* orthorhombic ordered In0.5Ga0.25Al0.25Sb (space group Pmm2), (001) biaxial strain, ε = +1%: SevenNet-l3i5 (machine-learned potential) average volume per atom 33 Å³/atom
* tetragonal Nb4TiN5 (space group I4/mmm), (100) biaxial strain, ε = +0.5%: r2SCAN average volume per atom 11 Å³/atom
* orthorhombic ordered SnS0.5Se0.5 (space group Pmm2), uniaxially strained by -0.75% along [001]: SevenNet-0 (machine-learned potential) average volume per atom 27 Å³/atom
* orthorhombic ordered W0.25Mo0.75S2 (space group Pmm2), (010) biaxial strain, ε = +2%: MACE-MPA-0+D3(BJ) (machine-learned potential) average volume per atom 18 Å³/atom